Computed values

Task: estimate the DFT-r2SCAN result for Sr2Rh4PdSb3 [P-4m2].
Answer: ω_p 2.94 eV, root-mean-square Fermi velocity 2.98 ×10⁵ m/s, ρλ 18.1 ×10⁻¹⁶ Ω m², smallest intraband plasma frequency 2.38 eV, plasma frequency along the direction where it is highest 3.19 eV and resistivity–mean free path product along the best axis 15.4 ×10⁻¹⁶ Ω m²